DFT results

r2SCAN+rVV10 predicts that cubic lithium selenide (110) on tetragonal bismuth oxyselenide (103) has a W_sep of 0.899 J m⁻², a shortest interatomic distance across the interface of 1.87 Å and an interface dipole of -0.0632 eV.
r2SCAN+rVV10 predicts that tin selenide (100) (Pnma) on rhombohedral alumina(01-12), coincidence cell 2 has a W_sep of 0.480 J m⁻², a shortest interatomic distance across the interface of 2.70 Å and an interface dipole of 0.178 eV.